Computed values

## Ba2UCrO6 (space group Fm-3m)
M06-SX results
remark: doubtful
highest spin magnetic moment among all atomic sites: 2.950 Bohr magnetons

## FeCo2Pd (space group P3m1)
PBEsol results
remark: without LO-TO splitting
highest optical phonon frequency at Γ: 278 1/cm

## Fe3Al2Si (space group P-3m1), (0001) in-plane biaxial strain of +2%, no out-of-plane cell relaxation
r2SCAN results
remark: doubtful
density of states within about 0.2 eV of the Fermi energy: 0.800 states/eV per atom
spin polarisation of the electronic states near the Fermi level: -67.43 %
highest spin magnetic moment among all atomic sites: 1.011 Bohr magnetons
E_strain: 11.26 meV/atom
mean in-plane stress (negative in compression): 7.594 GPa

## Zn3SeTe2 (space group I-4m2)
PBEsol results
remark: doubtful
⟨ε∞⟩: 8.772
directionally averaged long-wavelength refractive index: 2.962